DFT results

Calculations on Hf<sub>3</sub>N<sub>2</sub>S<sub>2</sub>Zr (P3m1) with vdW-DF3-opt1 yield a near-Fermi-level density of states (DOS, window half-width ≈ 0.2 eV) of 0.396 states/eV per atom.
With r2SCAN meta-GGA, we obtain for NiPt (Pm-3m) a near-Fermi-level density of states (DOS, window half-width ≈ 0.2 eV) of 1.502 states/eV per atom.
With HSEsol, we obtain for C<sub>4</sub>SiTaTi<sub>2</sub> (P3m1) (-2.4% uniaxial strain along [0001], other dimensions held) a near-Fermi-level density of states (DOS, window half-width ≈ 0.2 eV) of 0.190 states/eV per atom, an E<sub>strain</sub> of 6.995 meV per atom and a tension-positive uniaxial stress of -7.540 GPa.
Calculations on SnYZr (P4/nmm) with DFT (PBEsol) yield a near-Fermi-level density of states (DOS, window half-width ≈ 0.2 eV) of 0.873 states/eV per atom, a G<sub>Hill</sub> of 33.73 GPa, an isotropic Young's modulus in the Voigt–Reuss–Hill (VRH) scheme of 88.65 GPa, an elastic stiffness constant C<sub>11</sub> of 104.3 GPa, an elastic stiffness constant C<sub>12</sub> of 77.34 GPa and an elastic stiffness constant C<sub>13</sub> of 47.82 GPa.
With HSE06 hybrid DFT, we obtain for Ti<sub>3</sub>W<sub>5</sub> (C2) a near-Fermi-level density of states (DOS, window half-width ≈ 0.2 eV) of 0.771 states/eV per atom.
Calculations on AgSn2 (Fm-3m) with DFT (PBEsol) (remark: doubtful) yield a near-Fermi-level density of states (DOS, window half-width ≈ 0.2 eV) of 0.524 states/eV per atom and a mean Fermi velocity ⟨v<sub>F</sub>⟩ of 10.46 10⁵ m/s.
With DFT-LDA, we obtain for Au3Si (Pmm2) a near-Fermi-level density of states (DOS, window half-width ≈ 0.2 eV) of 0.295 states/eV per atom and a mean Fermi velocity ⟨v<sub>F</sub>⟩ of 9.405 10⁵ m/s.
Calculations on MoN<sub>4</sub>TiV<sub>2</sub> (P3m1) with MS-B86bl yield a near-Fermi-level density of states (DOS, window half-width ≈ 0.2 eV) of 0.478 states/eV per atom.
Calculations on TiNiAl2 (P4/mmm) with HSEsol yield a near-Fermi-level density of states (DOS, window half-width ≈ 0.2 eV) of 0.323 states/eV per atom and a mean Fermi velocity ⟨v<sub>F</sub>⟩ of 5.633 10⁵ m/s.
With AM05, we obtain for CuLi<sub>4</sub> (I4/mmm) a near-Fermi-level density of states (DOS, window half-width ≈ 0.2 eV) of 0.418 states/eV per atom.
With DFT-LDA, we obtain for InLa (Cmcm) a near-Fermi-level density of states (DOS, window half-width ≈ 0.2 eV) of 1.199 states/eV per atom and a mean Fermi velocity ⟨v<sub>F</sub>⟩ of 2.061 10⁵ m/s.
With r2SCAN meta-GGA, we obtain for Fe<sub>2</sub>MoNSc (P4/mmm) (on the lattice of MoFe2GaN) a near-Fermi-level density of states (DOS, window half-width ≈ 0.2 eV) of 0.501 states/eV per atom, a spin polarization P close to the Fermi level of -73.62 % and a max. atomic spin moment m<sub>s</sub> of 2.186 μB.
With optB88-vdW, we obtain for GeRuSi (P-62m) a near-Fermi-level density of states (DOS, window half-width ≈ 0.2 eV) of 0.737 states/eV per atom.
With HSE06 hybrid DFT, we obtain for Co<sub>4</sub>Rh (R-3m) a near-Fermi-level density of states (DOS, window half-width ≈ 0.2 eV) of 0.393 states/eV per atom, a spin polarization P close to the Fermi level of -39.00 % and a max. atomic spin moment m<sub>s</sub> of 2.174 μB.
Calculations on In<sub>2</sub>Ir (I4/mcm) with vdW-DF3-opt2 yield a near-Fermi-level density of states (DOS, window half-width ≈ 0.2 eV) of 0.485 states/eV per atom.
Calculations on Hf2ZrVN2 (Pm) with revTPSS yield a near-Fermi-level density of states (DOS, window half-width ≈ 0.2 eV) of 0.478 states/eV per atom.
With DFT (PBEsol), we obtain for Rh (I4/mmm) a near-Fermi-level density of states (DOS, window half-width ≈ 0.2 eV) of 1.476 states/eV per atom and a mean Fermi velocity ⟨v<sub>F</sub>⟩ of 5.287 10⁵ m/s.
Calculations on RuTa<sub>3</sub> (Immm) with DFT-LDA yield a near-Fermi-level density of states (DOS, window half-width ≈ 0.2 eV) of 0.543 states/eV per atom and a mean Fermi velocity ⟨v<sub>F</sub>⟩ of 5.267 10⁵ m/s.
With r2SCAN meta-GGA, we obtain for Sr2LaNi (P4mm) a near-Fermi-level density of states (DOS, window half-width ≈ 0.2 eV) of 1.003 states/eV per atom, a mean Fermi velocity ⟨v<sub>F</sub>⟩ of 2.568 10⁵ m/s, an isotropically averaged Drude plasma energy of 2.776 eV, a ħω_p,ab of 2.754 eV, an ω<sub>p</sub> ∥ c of 2.819 eV and a ⟨ρλ⟩ (orientational average) of 21.52 10⁻¹⁶ Ω m².
With HSE12s+SOC, we obtain for Al<sub>3</sub>PtSi<sub>2</sub>Zr<sub>3</sub> (P-62m) a near-Fermi-level density of states (DOS, window half-width ≈ 0.2 eV) of 0.606 states/eV per atom.
With r2SCAN meta-GGA, we obtain for AlCoNbNi (F-43m) (-1% uniaxial strain along [111]) a near-Fermi-level density of states (DOS, window half-width ≈ 0.2 eV) of 0.680 states/eV per atom, a mean Fermi velocity ⟨v<sub>F</sub>⟩ of 2.937 10⁵ m/s, a spin polarization P close to the Fermi level of -52.33 %, a max. atomic spin moment m<sub>s</sub> of 1.434 μB, an E<sub>strain</sub> of 1.247 meV per atom and a tension-positive uniaxial stress of -3.074 GPa.
Calculations on Sr2IrRhN2 (Pmmm) with vdW-DF yield a near-Fermi-level density of states (DOS, window half-width ≈ 0.2 eV) of 0.374 states/eV per atom.
Calculations on Ba2N2F (C2/c) (+2% biaxial strain in the (001) plane, other dimensions held) with HSE06 hybrid DFT (remark: doubtful: a missing or small moment may come from starting with too little spin, or none) yield a near-Fermi-level density of states (DOS, window half-width ≈ 0.2 eV) of 0.151 states/eV per atom.
With vdW-DF3-opt2, we obtain for HfNiSi<sub>3</sub>Zr (Amm2) a near-Fermi-level density of states (DOS, window half-width ≈ 0.2 eV) of 0.617 states/eV per atom.
Calculations on MnNbAl (P63/mmc) (on the lattice of TiNbAl) with DFT (PBEsol) (remark: doubtful) yield a near-Fermi-level density of states (DOS, window half-width ≈ 0.2 eV) of 0.763 states/eV per atom.
Calculations on B1 HfN (+3.6% shear strain between [110] and [001]) with LAK yield a near-Fermi-level density of states (DOS, window half-width ≈ 0.2 eV) of 0.294 states/eV per atom, a mean Fermi velocity ⟨v<sub>F</sub>⟩ of 10.99 10⁵ m/s, an E<sub>strain</sub> of 5.454 meV per atom and a τ<sub>shear</sub> of 4.205 GPa.
With MS-B86bl, we obtain for VSb2 (I4/mcm) (on the lattice of FeSb2) a near-Fermi-level density of states (DOS, window half-width ≈ 0.2 eV) of 0.699 states/eV per atom.
Calculations on AlAsGa<sub>3</sub>Sb<sub>3</sub> (P3m1) with DFT (PBEsol) yield a near-Fermi-level density of states (DOS, window half-width ≈ 0.2 eV) of 0.039 states/eV per atom, a G<sub>Hill</sub> of 30.82 GPa, an isotropic Young's modulus in the Voigt–Reuss–Hill (VRH) scheme of 77.91 GPa, an elastic stiffness constant C<sub>11</sub> of 98.47 GPa, an elastic stiffness constant C<sub>12</sub> of 37.10 GPa and an elastic stiffness constant C<sub>13</sub> of 25.95 GPa.
With LDA (VWN), we obtain for MnTe<sub>2</sub> (P6<sub>3</sub>/mmc) (remark: not the ground state) a near-Fermi-level density of states (DOS, window half-width ≈ 0.2 eV) of 0.906 states/eV per atom, a spin polarization P close to the Fermi level of -28.66 % and a max. atomic spin moment m<sub>s</sub> of 3.202 μB. As measured, MnTe2 (cubic, Pa-3) has an ordered moment of 5 μB (for Mn, 4.2 K).
Calculations on TaP (P-62m) with HSE06 hybrid DFT yield a near-Fermi-level density of states (DOS, window half-width ≈ 0.2 eV) of 0.275 states/eV per atom.
Calculations on AlAu<sub>2</sub>Ca (R-3m) with DFT (PBEsol) yield a near-Fermi-level density of states (DOS, window half-width ≈ 0.2 eV) of 0.447 states/eV per atom, a mean Fermi velocity ⟨v<sub>F</sub>⟩ of 8.089 10⁵ m/s, a G<sub>Hill</sub> of 28.56 GPa, an isotropic Young's modulus in the Voigt–Reuss–Hill (VRH) scheme of 74.19 GPa, an elastic stiffness constant C<sub>11</sub> of 146.3 GPa and an elastic stiffness constant C<sub>12</sub> of 65.60 GPa.
With WC, we obtain for LaScAs (P4/nmm) (on the lattice of SrScAs) a near-Fermi-level density of states (DOS, window half-width ≈ 0.2 eV) of 1.432 states/eV per atom.